* Pb₂Y₂Cs [No. 139]: DFT-PBE mean atomic volume 41.0 Å³/atom
* Li2CaO2 [Pnma]: DFT-r2SCAN crystallographic density D_x 2.88 g cm⁻³, energy relative to the most stable decomposition products 123 meV/atom, cohesive energy per atom 4.54 eV per atom
* TcTa [No. 221]: DFT-PBE total magnetic moment per atom 0.00 μB per atom
* NbCuF₆ [No. 148]: DFT-r2SCAN enthalpy of formation -2.82 eV per atom